Formula	Theory	Remark	log10 of an upper bound on the high-pressure rate constant in s⁻¹ at 200 °C	log10 of an upper bound on the high-pressure rate constant in s⁻¹ at 300 °C	log10 of an upper bound on the high-pressure rate constant in s⁻¹ at 400 °C
the gas-phase reaction ZnH(SH) → ZnH + SH	a collision-limit estimate on ωB97M(2)//PBE0-D3(BJ)	not checked against measurements	-23.4	-16.5	-11.6
gas-phase reaction ZrH3 → ZrH2 + H	a collision-limit estimate on CCSD(T)//PBE0-D3(BJ)	not checked against measurements; a ground state's spin is unsure	-18.1	-12.1	-7.9